DFT results

TiMo2Si2C5 (P3m1)
functional: DFT-PBEsol
bulk modulus B: 216 GPa

tetragonal Mn$_{2}$FePb (P4/mmm)
functional: DFT-PBEsol
net magnetization: 1.98 Bohr magnetons per atom